{"formula": "one Mo atom on free-standing monolayer 1H-MoS2 with two neighbouring empty S columns", "xc": "HSE06+rVV10 on r2SCAN+rVV10 geometries", "remark": "the same calculation in r2SCAN+rVV10 missed its lab check; a lower path may be missing", "energy relative to the free atom (at the transition state for passing through) [eV]": -2.89, "energy relative to an adatom on the pristine sheet (at the transition state for passing through) [eV]": -1.68}
{"formula": "one Si atom on free-standing graphene with a divacancy", "xc": "HSE06-D3(BJ) on r2SCAN+rVV10 geometries", "remark": "r2SCAN+rVV10 missed the one such barrier measured; partly strain, at r2SCAN+rVV10's lattice constant", "energy relative to the free atom (at the transition state for passing through) [eV]": -2.52}
{"formula": "one Nb atom on defect-free freestanding single-layer 1H-MoS2", "xc": "r2SCAN+rVV10", "remark": "this method missed its lab check", "energy relative to the free atom (at the transition state for passing through) [eV]": -0.47, "energy relative to bulk Nb (at the transition state for passing through) [eV]": 6.29}
{"formula": "single Cs atom on freestanding pristine monolayer 1T-PtSe2", "xc": "r2SCAN+rVV10", "remark": "this method missed its lab check; may not be converged", "energy relative to the free atom (at the transition state for passing through) [eV]": 4.16, "energy relative to bulk Cs (at the transition state for passing through) [eV]": 4.94}
{"formula": "one Ir atom on free-standing monolayer 1H-MoS2 with two neighbouring S vacancies in the upper face", "xc": "rev-vdW-DF2 on r2SCAN+rVV10 geometries", "remark": "the same calculation in r2SCAN+rVV10 missed its lab check; the highest hop lies on one face, not in the crossing", "energy relative to the free atom (at the transition state for passing through) [eV]": -2.44, "energy relative to an adatom on the pristine sheet (at the transition state for passing through) [eV]": 1.02}
{"formula": "one Mo atom on defect-free freestanding single-layer 1H-WSe2", "xc": "RPBE on r2SCAN+rVV10 geometries", "remark": "the same calculation in r2SCAN+rVV10 missed its lab check", "energy relative to the free atom (at the transition state for passing through) [eV]": 0.66}
{"formula": "single Hf atom on suspended single-layer 1T-HfS2 with one V_S in the top face", "xc": "rev-vdW-DF2 on r2SCAN+rVV10 geometries", "remark": "the same calculation in r2SCAN+rVV10 missed its lab check", "energy relative to the free atom (at the transition state for passing through) [eV]": -2.89, "energy relative to an adatom on the pristine sheet (at the transition state for passing through) [eV]": 2.02}
{"formula": "single Fe atom on freestanding pristine monolayer 1T-PtSe2", "xc": "HSE06+rVV10 on r2SCAN+rVV10 geometries", "remark": "the same calculation in r2SCAN+rVV10 missed its lab check; may not be converged", "energy relative to the free atom (at the transition state for passing through) [eV]": -1.44}
{"formula": "one N atom on free-standing pristine monolayer h-BN", "xc": "RPBE-D3(0) on r2SCAN+rVV10 geometries", "remark": "r2SCAN+rVV10 missed the one such barrier measured; bonds of the sheet break open; changing places with one of the sheet's atoms may be far easier; changing places with one of the sheet's atoms is probably far easier; partly strain, at r2SCAN+rVV10's lattice constant", "energy relative to the free atom (at the transition state for passing through) [eV]": 1.86, "energy relative to ½ N2 (at the transition state for passing through) [eV]": 6.89}
{"formula": "single Re adatom on a free-standing pristine GaS monolayer", "xc": "RPBE on r2SCAN+rVV10 geometries", "remark": "the same calculation in r2SCAN+rVV10 missed its lab check; may not be converged; a second code binds it more weakly; the highest hop lies on one face, not in the crossing", "energy relative to the free atom (at the transition state for passing through) [eV]": 0.38}
{"formula": "single Ni atom on freestanding monolayer 1H-WSe2 with a V_W defect", "xc": "rev-vdW-DF2 on r2SCAN+rVV10 geometries", "remark": "the same calculation in r2SCAN+rVV10 missed its lab check; the saddle is unconfirmed", "energy relative to the free atom (at the transition state for passing through) [eV]": -6.36, "energy relative to an adatom on the pristine sheet (at the transition state for passing through) [eV]": -3.58}
{"formula": "one W atom on free-standing monolayer 1T-PtSe2 with one Se vacancy in the upper face", "xc": "HSE06+rVV10 on r2SCAN+rVV10 geometries", "remark": "the same calculation in r2SCAN+rVV10 missed its lab check; may not be converged", "energy relative to the free atom (at the transition state for passing through) [eV]": -2.35}
{"formula": "single Ti atom on free-standing ML 1H-WSe2 with an in-plane Se divacancy, both vacancies in the top face at adjacent sites", "xc": "rev-vdW-DF2 on r2SCAN+rVV10 geometries", "remark": "the same calculation in r2SCAN+rVV10 missed its lab check; the top is a crossing of two electronic states", "energy relative to the free atom (at the transition state for passing through) [eV]": -2.05, "energy relative to an adatom on the pristine sheet (at the transition state for passing through) [eV]": -0.30}
{"formula": "Ti adatom on a free-standing GaS monolayer containing a single top-layer S vacancy", "xc": "RPBE on r2SCAN+rVV10 geometries", "remark": "the same calculation in r2SCAN+rVV10 missed its lab check", "energy relative to the free atom (at the transition state for passing through) [eV]": -1.78, "energy relative to an adatom on the pristine sheet (at the transition state for passing through) [eV]": -0.82}
{"formula": "Ta adatom on suspended single-layer 1H-MoS2 with a single Re_Mo substitution", "xc": "RPBE on r2SCAN+rVV10 geometries", "remark": "the same calculation in r2SCAN+rVV10 missed its lab check", "energy relative to the free atom (at the transition state for passing through) [eV]": -2.08, "energy relative to an adatom on the pristine sheet (at the transition state for passing through) [eV]": 0.23}
{"formula": "Rh adatom on free-standing 1L 1H-MoS2 with a V_Mo + 3V_S defect complex of adjacent sites, cut from the upper face", "xc": "rev-vdW-DF2 on r2SCAN+rVV10 geometries", "remark": "the same calculation in r2SCAN+rVV10 missed its lab check; the top is a crossing of two electronic states", "energy relative to the free atom (at the transition state for passing through) [eV]": -6.85, "energy relative to an adatom on the pristine sheet (at the transition state for passing through) [eV]": -3.56}
{"formula": "one Ga atom on free-standing monolayer 1T-PtS2 with one S vacancy in the upper face", "xc": "RPBE on r2SCAN+rVV10 geometries", "remark": "the same calculation in r2SCAN+rVV10 missed its lab check; may not be converged", "energy relative to the free atom (at the transition state for passing through) [eV]": -0.32, "energy relative to an adatom on the pristine sheet (at the transition state for passing through) [eV]": 0.94}
{"formula": "one Pt atom on free-standing monolayer graphene with a pore from four removed atoms (one C and its three nearest neighbours) edged by 6 atoms each bearing one H", "xc": "HSE06+rVV10 on r2SCAN+rVV10 geometries", "remark": "the same calculation in r2SCAN+rVV10 missed its lab check; an electronic state is unsure", "energy relative to the free atom (at the transition state for passing through) [eV]": -2.22, "energy relative to an adatom on the pristine sheet (at the transition state for passing through) [eV]": -0.62}
{"formula": "one W atom on free-standing monolayer 1H-MoS2 with O in place of one S of the upper face", "xc": "RPBE on r2SCAN+rVV10 geometries", "remark": "the same calculation in r2SCAN+rVV10 missed its lab check; the atom pulls one of the sheet's from its place", "energy relative to the free atom (at the transition state for passing through) [eV]": 0.09, "energy relative to an adatom on the pristine sheet (at the transition state for passing through) [eV]": 1.40}
{"formula": "single Bi atom on free-standing monolayer 1H-TaS2 with one S of the top layer substituted by O", "xc": "RPBE on rev-vdW-DF2 geometries", "remark": "the same calculation in r2SCAN+rVV10 missed its lab check", "energy relative to the free atom (at the transition state for passing through) [eV]": 3.42, "energy relative to an adatom on the pristine sheet (at the transition state for passing through) [eV]": 4.86}
{"formula": "free-standing monolayer 1H-MoS2 with a 21.8°, Mo-Mo-bonded 5-7 tilt boundary and one adsorbed Al atom", "xc": "RPBE on r2SCAN+rVV10 geometries", "remark": "the same calculation in r2SCAN+rVV10 missed its lab check; the top is a crossing of two electronic states", "energy relative to the free atom (at the transition state for passing through) [eV]": -2.69, "energy relative to an adatom on the pristine sheet (at the transition state for passing through) [eV]": -1.70}
{"formula": "isolated F atom on suspended pristine monolayer h-BN", "xc": "rev-vdW-DF2 on r2SCAN+rVV10 geometries", "remark": "r2SCAN+rVV10 missed the one such barrier measured; bonds of the sheet break open; partly strain, at r2SCAN+rVV10's lattice constant", "energy relative to the free atom (at the transition state for passing through) [eV]": 3.41, "energy relative to ½ F2 (at the transition state for passing through) [eV]": 4.59}
{"formula": "one Re atom on free-standing monolayer 1H-MoS2 with a 21.8° tilt boundary of pentagons and heptagons, with Mo-Mo bonds", "xc": "HSE06+rVV10 on r2SCAN+rVV10 geometries", "remark": "the same calculation in r2SCAN+rVV10 missed its lab check; the saddle is unconfirmed; a second code binds it more weakly", "energy relative to the free atom (at the transition state for passing through) [eV]": -5.72}
{"formula": "one Se atom on free-standing monolayer 1H-WS2 with one S vacancy in the upper face", "xc": "HSE06-D3(BJ) on r2SCAN+rVV10 geometries", "remark": "r2SCAN+rVV10 missed the one such barrier measured; bonds of the sheet break open; the guest pulls one of the sheet's atoms from its place; partly strain, at r2SCAN+rVV10's lattice constant", "energy relative to the free atom (at the transition state for passing through) [eV]": 2.77}
{"formula": "one N atom on free-standing pristine hexagonal bilayer SiO2", "xc": "rev-vdW-DF2 on r2SCAN+rVV10 geometries", "remark": "r2SCAN+rVV10 missed the one such barrier measured; partly strain, at r2SCAN+rVV10's lattice constant", "energy relative to the free atom (at the transition state for passing through) [eV]": 0.21, "energy relative to ½ N2 (at the transition state for passing through) [eV]": 5.32}
{"formula": "one Se atom on free-standing graphene with a six-atom hole (one ring)", "xc": "r2SCAN+rVV10", "remark": "not checked against measurements; roughly relaxed, and needn't be a minimum or a saddle", "energy relative to the free atom (held at the neck of the widest channel) [eV]": -4.03}
{"formula": "isolated Cu atom on substrate-free 1T-PtSe2 single layer with a cross-layer Se vacancy pair on nearest-neighbour top and bottom sites", "xc": "r2SCAN+rVV10", "remark": "this method missed its lab check; may not be converged", "energy relative to the free atom (at the transition state for passing through) [eV]": -3.19, "energy relative to bulk Cu (at the transition state for passing through) [eV]": 0.95, "energy relative to an adatom on the pristine sheet (at the transition state for passing through) [eV]": -1.07}
{"formula": "single Hf adatom on a free-standing pristine GaSe monolayer", "xc": "RPBE on r2SCAN+rVV10 geometries", "remark": "the same calculation in r2SCAN+rVV10 missed its lab check; the highest hop lies on one face, not in the crossing", "energy relative to the free atom (at the transition state for passing through) [eV]": -0.33}
{"formula": "one Ta atom on defect-free freestanding single-layer 1H-WSe2", "xc": "HSE06+rVV10 on r2SCAN+rVV10 geometries", "remark": "the same calculation in r2SCAN+rVV10 missed its lab check; the highest hop lies on one face, not in the crossing", "energy relative to the free atom (at the transition state for passing through) [eV]": -1.48}
{"formula": "single Ni atom on a suspended 1T-PtSe2 monolayer containing a single Pt vacancy", "xc": "HSE06+rVV10 on r2SCAN+rVV10 geometries", "remark": "the same calculation in r2SCAN+rVV10 missed its lab check", "energy relative to the free atom (at the transition state for passing through) [eV]": -2.77}
{"formula": "Zn adatom on a free-standing GaSe monolayer containing a single top-layer Se vacancy", "xc": "rev-vdW-DF2 on r2SCAN+rVV10 geometries", "remark": "the same calculation in r2SCAN+rVV10 missed its lab check; may not be converged", "energy relative to the free atom (at the transition state for passing through) [eV]": 0.94, "energy relative to an adatom on the pristine sheet (at the transition state for passing through) [eV]": 1.05}
{"formula": "one zirconium atom on an unsupported 1H-MoS2 monolayer with two neighbouring columns of sulfur removed", "xc": "r2SCAN+rVV10", "remark": "this method missed its lab check", "energy relative to the free atom (at the transition state for passing through) [eV]": -4.40, "energy relative to bulk Zr (at the transition state for passing through) [eV]": 1.56, "energy relative to an adatom on the pristine sheet (at the transition state for passing through) [eV]": -1.44}